Formula; Space group; System; experiment; Method; Remark; net spin moment [μB per atom]
Ru3Ga; P63/mmc; -; -; DFT (PBE); -; 0.19
V2O2ClBr; Pmm2; -; -; DFT-LDA; -; 0.67
CoNi3Ag4Cu8; P3m1; -; -; DFT (PBEsol); -; 0.17
Hf3CrN4; P4/mmm; -; -; vdW-DF2; -; 0.35
FeMoSi2; P21; (001) surface, 4.7 Å film; -; DFT (PBEsol); -; 0.62
CrFeTe2; Imm2; (010) surface, 17.1 Å film; -; DFT (PBE); -; 1.62
dhcp Co; P63/mmc; (0001) surface, 14.1 Å film; -; DFT (PBE); -; 1.64
MnNiSe2; R3m; -; -; rev-vdW-DF2; -; 0.80
wolframite NiWO4; -; (001) surface, 7.4 Å film; -; LAK; -; 0.33
MnZnS2; -; (110)-oriented slab, about 7 Å thick ({100} on the underlying cubic axes), with Mg for the outermost Mn; -; DFT (PBE); -; 0.40
Fe2Si; I4/mmm; (001) surface, 4.4 Å film; -; DFT (PBEsol); -; 1.35
NaMnP; P4/nmm; (100) surface, 5.6 Å film; -; DFT-LDA; -; 0.75
CoAu3; Pm-3m; -; -; DFT (PBE); not the ground state; 0.46
Cr2VAs2I2; C2/m; -; -; DFT (PBEsol); -; 1.26
VNbO4; Imm2; (100) surface, 7.9 Å film; -; DFT (r2SCAN); -; 0.33
Mn3Fe2Pt3Ni4; Pm; -; -; DFT (r2SCAN); not the ground state; 1.70
VO2; -; (100)-oriented slab, about 11 Å thick, with Se for the outermost O; -; DFT (PBE); doubtful: the cells may be in different spin or electronic states, so their differences needn't come from the stated change; 0.32
YCrO3; Pnma; (100) surface, 5.6 Å film; -; DFT (PBE); not the ground state; 0.60
double perovskite Sr2CuWO6; -; -; -; DFT (PBE); -; 0.09
LiCrSSe; R3m; (11-20) surface, 3.6 Å film; -; DFT (r2SCAN); -; 0.75
fcc Fe; -; -; Fe (fcc, Fm-3m): saturation moment per atom = 2.5 μB (film, metastable fcc, epitaxial, high-spin, lattice constant 3.65 A); PW91; not the ground state; 1.12
CrO2; -; (001)-oriented slab, about 7 Å thick, with S for the outermost O; -; DFT (PBE); -; 0.67
Ag; -; (111)-oriented slab, about 7 Å thick, with Fe for the outermost Ag; -; DFT (PBE); -; 2.11
Ti2CrN3; Immm; (010) surface, 8.3 Å film; -; DFT (PBEsol); -; 0.37